Calculations on the O atom (of those within 4 Å) whose 1s level changes most at an O vacancy holding one H (charge +1) in amorphous multicomponent oxide with In, Ga and Zn cations in a mole ratio of 2:1:1 with HSE06 ΔSCF on r²SCAN geometries (remark: not checked against measurements; a learned potential made the glass; some sites include a lasting rearrangement of the glass) yield a 1σ spread of the O 1s core-level binding-energy shift over 24 sites of 0.39 eV.
With HSE06 ΔSCF on r²SCAN geometries, we obtain for a hydroxyl's O at an O vacancy holding two H (charge +2) in a-InGaO (In:Ga = 3:1) (remark: a learned potential made the glass; some sites include a lasting rearrangement of the glass) a 1σ spread of the O 1s core-level binding-energy shift over 8 sites of 0.46 eV.
With LAK ΔSCF on r²SCAN geometries, we obtain for a hydroxyl's O at an O vacancy holding two H (charge +2) in a-InZnO (In:Zn = 2:1) (remark: a learned potential made the glass; some sites include a lasting rearrangement of the glass) a 1σ spread of the O 1s core-level binding-energy shift over 8 sites of 0.34 eV.